Simulation summary

1. PaCuPO (P4/nmm): DFT-r2SCAN average volume per atom 14.8 Å^3/atom
2. B₂O₃ (Cc): r²SCAN+rVV10 formation enthalpy -2.53 eV per atom [measured: B2O3 (phase not stated): formation enthalpy = -1271.9 kJ/mol (single crystal, 298.15 K, fluorine combustion calorimetry)]
3. NaTe (Pbam): r²SCAN+rVV10 formation enthalpy -0.81 eV per atom [measured: NaTe (phase not stated): formation enthalpy = -173.3 kJ/mol]
4. AgLi₂F₄ (P2₁/c): DFT-r2SCAN calculated min. direct gap 1.01 eV